Calculated properties

CdHg4Se3Te2 (space group Imm2, orthorhombic), +1.6% (001) biaxial strain / optB88-vdW / energy relative to the unstrained cell 1.343 meV/atom / mean in-plane stress, positive in tension 0.439 GPa
RbCaSbI6 (space group P312, trigonal), +0.75% (0001) biaxial strain / PET-OMAD-S (machine-learned potential) / energy relative to the unstrained cell 0.354 meV/atom / mean in-plane stress, positive in tension 0.164 GPa
Cs2CdS2 (space group Ibam), +1.6% biaxial strain in the (010) plane / DFT-r2SCAN / energy relative to the unstrained cell 2.248 meV/atom / mean in-plane stress, positive in tension 0.623 GPa
bismuth oxyselenide (Bi2O2Se) (space group I4/mmm, tetragonal), under uniaxial strain of +1.5% in the [001] direction, other dimensions fixed / DFT-PBEsol / energy relative to the unstrained cell 1.338 meV/atom / uniaxial stress, positive in tension 1.818 GPa
In2SnS (space group I-42d), -0.75% biaxial strain in the (001) plane / DFT-HSE06 / energy relative to the unstrained cell 0.756 meV/atom / mean in-plane stress, positive in tension -0.492 GPa
Ag2HgGeTe4 (space group I-4, tetragonal), (001)-plane biaxial strain: +1.5%, cell clamped out of plane / SG4 / energy relative to the unstrained cell 3.942 meV/atom / mean in-plane stress, positive in tension 1.362 GPa
ordered AlAs0.4P0.6 (space group R3m, rhombohedral), (0001)-plane biaxial strain: +1.5%, cell clamped out of plane / r²SCAN+D4 / energy relative to the unstrained cell 6.195 meV/atom / mean in-plane stress, positive in tension 3.014 GPa
CdSnGeZnO4 (space group Pm), +4.5% shear strain between [010] and [001] / DFT-PBEsol / energy relative to the unstrained cell 2.377 meV/atom / shear stress 1.202 GPa
YScAl2N4 (space group P2/m, monoclinic), +3.6% (001) biaxial strain / DFT-r2SCAN / energy relative to the unstrained cell 41.51 meV/atom / mean in-plane stress, positive in tension 16.57 GPa
Cd2HgZnSe3S (space group Pmm2), -2.4% biaxial strain in the (001) plane / Stillinger-Weber (force field) / energy relative to the unstrained cell 8.966 meV/atom / mean in-plane stress, positive in tension -2.395 GPa
SnGe3S2Se2 (space group R3m, rhombohedral), (0001)-plane biaxial strain: -1.5%, cell clamped out of plane / DFT (LDA) / energy relative to the unstrained cell 4.506 meV/atom / mean in-plane stress, positive in tension -2.334 GPa
zinc blende ZnS (space group F-43m, cubic), ε_[001] = -2%, uniaxial / PET-OMat-S (machine-learned potential) / energy relative to the unstrained cell 1.315 meV/atom / uniaxial stress, positive in tension -1.075 GPa
BaMgAsBr (space group P4/nmm), +1% biaxial strain in the (110) plane / PET-OMAD-S (machine-learned potential) / energy relative to the unstrained cell 1.132 meV/atom / mean in-plane stress, positive in tension 0.618 GPa
Li2Ta2SeS3 (space group P3m1, trigonal), ε_[1-100] = +1.5%, uniaxial / DFT-PBEsol / energy relative to the unstrained cell 1.997 meV/atom / uniaxial stress, positive in tension 2.679 GPa
Na2LaBiS4 (space group P2/m, monoclinic), ε_[100] = +1.5%, uniaxial / DFT-r2SCAN / energy relative to the unstrained cell 0.839 meV/atom / uniaxial stress, positive in tension 0.717 GPa
Zn5S3SeTe (space group R3m, rhombohedral), +1.5% (10-10) biaxial strain / DFT-r2SCAN / energy relative to the unstrained cell 3.776 meV/atom / mean in-plane stress, positive in tension 1.815 GPa
RbY2InS4 (space group P-6m2, hexagonal), (11-20)-plane biaxial strain: +2%, cell clamped out of plane / DFT-r2SCAN / energy relative to the unstrained cell 7.007 meV/atom / mean in-plane stress, positive in tension 2.019 GPa
Ba3Sc4O9 (space group R-3), +3% biaxial strain in the (11-20) plane / r²SCAN+rVV10 / energy relative to the unstrained cell 21.57 meV/atom / mean in-plane stress, positive in tension 7.717 GPa
ZnSiN2 (space group I-42d), +1.2% biaxial strain in the (001) plane / DFT-PBEsol / energy relative to the unstrained cell 2.401 meV/atom / mean in-plane stress, positive in tension 3.193 GPa
zinc blende beryllium monosulfide (space group F-43m, cubic), -1.5% (110) biaxial strain / DFT-PBEsol / energy relative to the unstrained cell 4.819 meV/atom / mean in-plane stress, positive in tension -3.431 GPa
Al2In2PAsSb2 (space group Cm), -1.5% uniaxial strain along [100] / BEEF-vdW / energy relative to the unstrained cell 1.757 meV/atom / uniaxial stress, positive in tension -1.279 GPa
polar orthorhombic zirconium(IV) oxide, +0.5% (010) biaxial strain / PET-OMat-S (machine-learned potential) / energy relative to the unstrained cell 0.643 meV/atom / mean in-plane stress, positive in tension 1.733 GPa
Sc2CF2 (space group R-3m, rhombohedral), (0001)-plane biaxial strain: +2.25%, cell clamped out of plane / rVV10 / energy relative to the unstrained cell 12.14 meV/atom / mean in-plane stress, positive in tension 6.223 GPa
Ba3Sc2Cu2O5S2 (space group I4/mmm), -2.25% uniaxial strain along [001], other dimensions held / r²SCAN+D3(BJ)-ATM / energy relative to the unstrained cell 2.870 meV/atom / uniaxial stress, positive in tension -2.532 GPa
Co2RuSi2 (space group I4/mmm, tetragonal), +2% (001) biaxial strain / PET-OMat-S (machine-learned potential) / energy relative to the unstrained cell 6.744 meV/atom / mean in-plane stress, positive in tension 4.301 GPa
In2Al2P3As (space group P-4m2, tetragonal), ε_[110] = -1.5%, uniaxial / mBEEF / energy relative to the unstrained cell 1.298 meV/atom / uniaxial stress, positive in tension -1.116 GPa
Rb4I3BrF4 (space group Amm2, orthorhombic), ε_[001] = +1.5%, uniaxial / DFT-PBEsol / energy relative to the unstrained cell 0.958 meV/atom / uniaxial stress, positive in tension 0.689 GPa
SrZrSi2O7 (space group C2, monoclinic), -1% (001) biaxial strain / DFT-PBEsol / energy relative to the unstrained cell 1.579 meV/atom / mean in-plane stress, positive in tension -1.974 GPa
RbCd4P2As (space group R-3m, rhombohedral), +0.5% (0001) biaxial strain / DFT (LDA) / energy relative to the unstrained cell 0.336 meV/atom / mean in-plane stress, positive in tension 0.553 GPa
AuSn2 (space group Pnnm, orthorhombic), +1.5% (010) biaxial strain / DFT-HSE06 (remark: doubtful) / energy relative to the unstrained cell 4.092 meV/atom
Mg2Pb3 (space group R-3m), +3.6% shear strain between [0001] and [11-20] / DFT-HSE06 / energy relative to the unstrained cell -3.268 meV/atom / shear stress -0.596 GPa
WPt2Cu (space group P4/mmm, tetragonal), -1.5% (100) biaxial strain / PET-OMAD-S (machine-learned potential) / energy relative to the unstrained cell 7.578 meV/atom / mean in-plane stress, positive in tension -5.788 GPa